DFT results

Within HSE06 on r²SCAN geometries, an In atom (neighbours O at 2.02, 2.11, 2.17, 2.17 and 2.39 Å; nearest metal In at 3.14 Å; 4.36 Å from the defect) at an O vacancy with one H 3.4 Å away (charge 0; as H on metal; the missing O was bonded to 3 In and 1 Zn; the metals nearest to the vacant site are Ga at 1.7 Å, In at 1.8 Å, In at 2.3 Å, Zn at 2.9 Å and In at 3.6 Å) in non-crystalline In–Ga–Zn oxide with [In]:[Ga]:[Zn] = 2:1:1 (remark: not checked against measurements; a learned potential made the glass; this method's Ga and In couplings were 30 to 70% too small in two measured radicals; the isotropic part lacks core polarization; this form is never the stable one in HSE06) is found to have a ¹¹⁵In isotropic hyperfine coupling constant of 115 MHz, a principal value of A(¹¹⁵In) with the smallest magnitude of 112 MHz, a second-strongest principal hyperfine coupling to the indium-115 nucleus of 113 MHz and a ¹¹⁵In HFCC (largest-magnitude principal component) of 119 MHz. An In atom (neighbours O at 2.05, 2.15 and 2.18 Å; nearest metal Zn at 2.98 Å; 2.11 Å from the defect) with the most spin in its sphere at an O vacancy holding one H (charge 0; as H on metal; the missing O was bonded to 2 In and 1 Zn; nearest metals In at 2.1 Å, Zn at 2.5 Å, In at 2.5 Å, Zn at 2.6 Å and Zn at 3.7 Å) in amorphous InGaZnO4 of low density (4.75 g/cm³) was studied in LAK on r²SCAN geometries (remark: not checked against measurements; a learned potential made the glass; the isotropic part lacks core polarization; this form is never the stable one in HSE06), where its ¹¹⁵In isotropic hyperfine coupling constant equals 7622 MHz, its principal value of A(¹¹⁵In) with the smallest magnitude equals 7520 MHz, its second-strongest principal hyperfine coupling to the indium-115 nucleus equals 7523 MHz and its ¹¹⁵In HFCC (largest-magnitude principal component) equals 7825 MHz. An In atom (neighbours O at 2.05, 2.09, 2.13, 2.15 and 2.16 Å; nearest metal Zn at 3.03 Å; 2.49 Å from the defect) at an O vacancy holding one H (charge 0; as H on metal; the missing O was bonded to 1 In and 2 Ga; nearest metals Ga at 1.8 Å, Ga at 2.0 Å, In at 2.5 Å, In at 2.6 Å and Ga at 3.5 Å) in non-crystalline In–Ga–Zn oxide with [In]:[Ga]:[Zn] = 2:3:1 was studied in HSE06 on r²SCAN geometries (remark: not checked against measurements; a learned potential made the glass; it may ionize in a larger cell; this method's Ga and In couplings were 30 to 70% too small in two measured radicals; the isotropic part lacks core polarization; this form is never the stable one in HSE06), where its ¹¹⁵In isotropic hyperfine coupling constant equals 153 MHz, its principal value of A(¹¹⁵In) with the smallest magnitude equals 152 MHz, its second-strongest principal hyperfine coupling to the indium-115 nucleus equals 152 MHz and its ¹¹⁵In HFCC (largest-magnitude principal component) equals 155 MHz. Within r²SCAN, the metal with the most spin at an O vacancy holding one H (charge 0; with one electron trapped on metals) in amorphous oxide of In and Zn in the atomic ratio 1:2 (remark: not checked against measurements; a learned potential made the glass; this method's Ga and In couplings were 30 to 70% too small in two measured radicals; the isotropic part lacks core polarization; such forms are almost never the stable ones; some sites may ionize in a larger cell) is found to have an a_iso(¹¹⁵In), mean of 6 In sites of 2550 MHz, a ¹¹⁵In isotropic hyperfine parameter a_iso (lower end of the range over 6 sites where that metal is In) of 1425 MHz, a ¹¹⁵In isotropic hyperfine constant A_iso (highest of the 6 sites at which that atom is In) of 5342 MHz and a 1σ spread of ¹¹⁵In A_iso over 6 sites where that metal is In of 1439 MHz.